Simulation summary

Ba6SnSiO10 (space group I-42m); DFT-PBEsol (remark: doubtful: the cell and its end members may not have kept one structure); energy of mixing from Ba3SiO5 and Ba3SnO5 in the I4/mcm structure: 19.27 meV/atom